Computed values

## O at the (11-21)[1-100] symmetric tilt grain boundary of hcp Ru, substituting for Ru 2.6 Å from the boundary plane, one solute atom per 0.84 nm²
DFT-r2SCAN results
remark: this method missed its lab check
solute trapping energy relative to an interstitial site in bulk Ru, negative if trapped: -0.22 eV